First-principles data

At the r²SCAN level, the N-O pair (N off-centre on a vacant Ni site and O off-centre on a vacant Ni site) in NiSi (Pnma) (MnP type structure, 96-site supercell, 2.67 Å apart, on lattice sites 3.85 Å apart, sharing 1 host neighbour, N beside 3 Si and 1 Ni, O beside 3 Si) shows a shortest O-Si distance of 1.70 Å and a displacement of O off the lattice site of 1.29 Å.